DFT results

compound & system & method & remark & average ΔE of reaction over the coverage range from zero to the present coverage [eV] & ΔE$_{r}$ averaged over the coverage interval starting at 3.4 nm⁻² and ending at this coverage [eV] \\
\hline
rearranged NH$_{2}$- and NH-terminated amorphous Si$_{3}$N$_{4}$ surface at an adsorbed HCl coverage of 5.2 nm⁻² & reaction HCl(g) → HCl(surface, split or whole), surface area of 1.16 nm² per cell & RPBE//r2SCAN+rVV10 & not checked against measurements; a rebuilt layer, which a real surface needn't reach; its edge-sharing tetrahedra may be unusually reactive; one patch of a glass that a learned potential made & -1.04 & -0.80 \\